DFT results

[r2SCAN+rVV10] (110)-oriented rutile TiO2 with a bare surface, ligand transfer O* + MoF6 → O-MoF5* + F*, which hands F to a top Ti atom (originally bonded to 5 O), 1.15 nm² surface cell (remark: sensitive to the slab's thickness): F-Ti separation at the saddle point (bond formed in the reaction) = 2.22 Å, Mo-O separation at the saddle point (bond formed in the reaction) = 3.00 Å, Mo-F separation at the saddle point (bond broken in the reaction) = 1.91 Å, ω_imag at the TS, lower bound on its absolute value = 35 cm⁻¹